Calculated properties

tetragonal BaO2 (I4/mmm); BLYP; electronic permittivity: 3.38
BaSm2ZnO5 (Pnma); BLYP; electronic permittivity: 4.51